amorphous InGaZnO4 of low density (5.53 g/cm³), In atom (bonded to 6 O; to 5 O without the defect; 3.78 Å from the defect) at interstitial H (charge -1; as H on metal; nearest metals Ga at 1.7 Å, Zn at 1.8 Å, Zn at 2.1 Å, Zn at 3.3 Å and Ga at 3.7 Å)
functional: r²SCAN
remark: such values missed their lab check, which had only other elements; a learned potential made the glass; usually not the lowest form at this charge; includes a lasting rearrangement of the glass
¹¹⁵In nuclear quadrupole coupling constant (C_Q): 338 MHz
electric field gradient asymmetry parameter: 0.66